First-principles data

With DFT (PBE), we obtain for Re substituting for Mo in β-MoGe2 (I4/mmm) (1 in 9) a substitution energy of 0.73 eV.
With r²SCAN+rVV10, we obtain for As incorporated on the Te sublattice (AsTe) (site 3 of 3) in ordered HfSe0.5Te1.5 (P3m1) (1 in every 12 substituted) a substitution energy of 0.86 eV.